DFT results

Q: What does GGA-PBE give for the (110) surface of Heusler LiPd2Ge (space group Fm-3m) (8.5 Å film) (remark: doubtful: it includes the strain energy of another functional's geometry)?
A: The surface energy is 0.91 J/m².

Task: estimate the GGA-PBEsol result for the (111) surface of vacancy-ordered double perovskite Rb2TiCl6 (space group Fm-3m) (17.7 Å film).
Answer: ionization potential 6.70 eV